MgHfZr2N4 [P4/mmm], temperature: 1600 by PET-MAD => thermal expansion anisotropy (α_max − α_min along the cell axes) from 300 K to 1600 K in MD with a universal potential 0.5 ppm/°C
CaMg15O16 [Cmmm], temperature: 1600 by PET-MAD => thermal expansion anisotropy (α_max − α_min along the cell axes) from 300 K to 1600 K in MD with a universal potential 0.4 ppm/°C